First-principles data

When beta-Cu₂P₂O₇ is calculated with r2SCAN+U, the electrons per atom (filled shells, Cu 3d) is 9.2, the band centre from the valence band top (filled shells, Cu 3d) is -3.05 eV, the electrons per atom (filled shells, P 3p) is 1.1, the band centre from the valence band top (filled shells, P 3p) is -5.77 eV, the electrons per atom (filled shells, O 2p) is 5.1 and the band centre from the valence band top (filled shells, O 2p) is -3.27 eV.
When Lu₃Pd₂Ga₉ (Immm) is calculated with r2SCAN meta-GGA, the volume is 17 Å³/atom.